Calculated properties

thermal ALD of CoSi2 on Si-terminated CoSi2(111) from Co(Me-amd)2, then SiH3Cl (doses: 10 Pa for 2 s then 100 Pa for 10 s, with 5 s purges, Me-amd: N,N'-dimethylacetamidinate) was studied in a mean-field microkinetic model on RPBE//rev-vdW-DF2 (worse than guessing on published processes) (remark: this model missed its lab check; growth from the precursor alone may be false; the precursor already loosens a ligand as it lands; the model has no sink for the precursor's carbon, so any that stays limits growth; some by-products' volatility is assumed; saturation is unsure, as dense layers rebuild the surface; self-limited growth, off the film's composition, with solid C favoured; not yet steady), where its net Co GPC at 300 °C equals 0.19 atoms/nm² and its net Si GPC at 300 °C equals 0.11 atoms/nm².
Within a mean-field microkinetic model on r²SCAN+rVV10//rev-vdW-DF2 (worse than guessing on published processes), thermal CoSi ALD on Co/Si-terminated CoSi(100) using the pulse sequence Co(iPr-dad)2/Si2Cl6/H2 (doses: 10 Pa for 2 s then 100 Pa for 10 s then 100 Pa for 10 s, with 5 s purges, iPr-dad: 1,4-diisopropyl-1,4-diazabutadiene) (remark: this model missed its lab check; growth from the precursor alone may be false; the model has no sink for the precursor's carbon, so any that stays limits growth; some by-products' volatility is assumed; the slab's lower magnetic state isn't used; self-limited growth; the amount may depend on the film's assumed reach) is found to have a net Co GPC at 300 °C of 1.2 atoms/nm² and a net Si GPC at 300 °C of 1.5 atoms/nm².